Task: estimate the r2SCANh result for B4P3As [P3m1] (+2.4% shear strain between [11-20] and [1-100]).
Answer: theoretical band gap 1.28 eV

Q: What does PBEsol give for ZrMn3Pd12 [P4/mmm]?
A: The theoretical band gap is 0.00 eV.